At the level of a mean-field microkinetic model on RPBE//rev-vdW-DF2 (worse than guessing on published processes), thermal ALD of Mo2N on Mo/N-terminated β-Mo2N(001) from MoH2Cp2, then (CH3)3CNH2 (doses: 10 Pa for 2 s then 100 Pa for 10 s, with 5 s purges) (remark: this model missed its lab check; the model lacks some of a nitride's states, so a lack of growth may be false; the precursor already loosens a ligand as it lands; the model has no sink for the precursor's carbon, so any that stays limits growth; no growth of Mo2N, with solid C favoured; that may be false, as this functional puts deposition too far uphill) shows a net per-cycle Mo growth at 400 °C of 0.00 atoms/nm² and a net per-cycle N growth at 400 °C of 0.00 atoms/nm². According to a mean-field microkinetic model on RPBE//rev-vdW-DF2 (worse than guessing on published processes), thermal ALD of MoSi2 on Si-terminated hexagonal MoSi2(10-11) from Mo(N(CH3)2)4, then SiHCl3, then H2 (doses: 10 Pa for 2 s then 100 Pa for 10 s then 100 Pa for 10 s, with 5 s purges) (remark: this model missed its lab check; growth from the precursor alone may be false; the model has no sink for the precursor's carbon, so any that stays limits growth; saturation is unsure, as dense layers rebuild the surface; no growth of MoSi2; that may be false, as this functional puts deposition too far uphill) has a net per-cycle Mo growth at 100 °C of 0.00 atoms/nm², a net per-cycle Si growth at 100 °C of 0.00 atoms/nm², a net per-cycle Mo growth at 200 °C of 0.00 atoms/nm², a net per-cycle Si growth at 200 °C of 0.00 atoms/nm², a net per-cycle Mo growth at 300 °C of 0.00 atoms/nm² and a net per-cycle Si growth at 300 °C of 0.00 atoms/nm². At the level of a mean-field microkinetic model on RPBE//rev-vdW-DF2 (worse than guessing on published processes), thermal Mo ALD on Mo(321) with [MoO2(acac)2] as precursor and SiH4 as co-reactant (doses: 10 Pa for 2 s then 100 Pa for 10 s, with 5 s purges, acac: acetylacetonate) (remark: this model missed its lab check; every site acts as a step edge in the model; the precursor already loosens a ligand as it lands; the model has no sink for the precursor's carbon, so any that stays limits growth; saturation is unsure, as dense layers rebuild the surface; no growth of Mo, with solid MoSi2 favoured; that may be false, as this functional puts deposition too far uphill) shows a net per-cycle Mo growth at 100 °C of 0.00 atoms/nm², a net per-cycle Mo growth at 300 °C of 0.00 atoms/nm² and a net per-cycle Mo growth at 400 °C of 0.00 atoms/nm². At the level of a mean-field microkinetic model on r2SCAN+rVV10//rev-vdW-DF2 (worse than guessing on published processes), thermal ALD of Mo5Si3 on Si-terminated Mo5Si3(110) from MoF6, then SiH3N(CH3)2 (doses: 10 Pa for 2 s then 100 Pa for 10 s, with 5 s purges) (remark: this model missed its lab check; some by-products' volatility is assumed; saturation is unsure, as dense layers rebuild the surface; self-limited growth, off the film's composition, with solid C favoured; the amount may depend on the film's assumed reach) shows a net per-cycle Mo growth at 400 °C of 0.71 atoms/nm² and a net per-cycle Si growth at 400 °C of 1.4 atoms/nm².